Crystal	Symmetry	Case	Method	Remark	top zone-centre optical mode [cm⁻¹]
antifluorite rubidium sulfide	-	at 4 GPa	PBEsol	without LO-TO splitting	196
tetragonal LiBGeO₄	I-4, tetragonal	+1.6% biaxial strain in the (001) plane	PBEsol	without LO-TO splitting	919